When a nearest-neighbor P$_\text{Si}$–Ge$_\text{Si}$ pair in low quartz (SiO$_2$) (q = +1) is calculated with r2SCAN, the Bader charge on a single O atom at 2.9 Å from the defect centre is -1.44 e, the Bader charge on a single Si atom at 3.4 Å from the defect centre is 3.26 e, the Bader charge on a single Si atom at 3.5 Å from the defect centre is 3.26 e, the average net Bader charge of 2 silicon atoms at a distance of 3.8 Å from the defect centre is 3.25 e, the Bader charge on a single Si atom at 4.1 Å from the defect centre is 3.26 e and the Bader charge on a single Si atom at 4.4 Å from the defect centre is 3.25 e.